With evGW0@PBEsol, we obtain for HgNa₂Se₂ (I4/mmm) ((001) biaxial strain, ε = +0.8%) a theoretical minimum direct band gap of 3.140 eV. Calculations on In₂CuAuO₄ (P6̄m2) (at a pressure of 4 GPa) with HISS yield a theoretical minimum direct band gap of 3.737 eV.